First-principles data

Ga₄AlPN₃Sb in Cm, #8 / PET-MAD-S 1.6 (machine-learned potential) (remark: doubtful: the cell and its end members may not have kept one structure) / energy of mixing from Ga4AlP4Sb and Ga4AlN4Sb in the Imm2 structure 107.1 meV/atom